Ta$_2$O$_5$ [Pmmn, No. 59] (+3% (100) biaxial strain, out-of-plane dimension fixed) was studied in DFT-PBEsol, where its calculated band gap E$_g$ equals 2.4 eV. Measurements on unstrained Ta2O5 (phase not stated) find a band gap of 4.0 eV. MnCoPd$_2$ [Pmmm, No. 47] (-0.5% axial strain in the [001] direction) was studied in AM05, where its mean density of states in a window of roughly ±0.2 eV centred on E$_F$ equals 0.857 states/eV per atom, its mean carrier speed at the Fermi energy equals 2.974 10⁵ m/s, its spin polarisation in the vicinity of the Fermi level equals -56.95 %, its highest spin magnetic moment among all atomic sites equals 3.549 Bohr magnetons, its strain energy per atom equals 0.284 meV atom⁻¹ and its σ$_{uniaxial}$ (tensile > 0) equals -1.335 GPa. monoclinic Cr3Se4 [C2/m] (+2% uniaxial strain along [010]) was studied in DFT-PBEsol, where its calculated band gap E$_g$ equals 0.0 eV. Within DFT-PBEsol, Fe3AlC [Pm-3m] (on the lattice of Ti3AlC) is found to have a nearest-neighbor distance averaged over all atoms of 2.242 Å and a mean bond length between the Fe site and its 2 nearest neighbours of 2.070 Å.